DFT results

Task: estimate the r2SCAN result for the (110) surface of LiRa3Ti5Ta3O21 (Cmc21).
Answer: surface energy 1.22 J/m2

Task: estimate the r2SCAN result for the ordered KTa0.75Nb0.25O3(11-20) surface (R-3m).
Answer: surface energy 1.12 J/m2

Task: estimate the at 0 K, r2SCAN result for BeAl2SiN4 (I-42m).
Answer: largest clamped Pockels coefficient r 0.79 pm/V, largest clamped n³r over the permittivity along the field 0.81 pm/V and clamped n³r in the best direction 7.0 pm/V

Task: estimate the PBEsol, with HSE06's band energies result for AgZn2GaSe4 (I-42m).
Answer: momentum relaxation time of holes 30 fs, hole mobility along c, where the crystal is tetragonal, trigonal or hexagonal 78 cm²/(V s), hole mobility from full matrix elements, along the best axis 78 cm²/(V s), size of the Seebeck coefficient with 10¹⁸ holes per cm³, by that model 460 μV/K, holes' density-of-states mass on HSE06's bands 0.83 mₑ and electron mobility in the basal plane, where the crystal is tetragonal, trigonal or hexagonal 1000 cm²/(V s)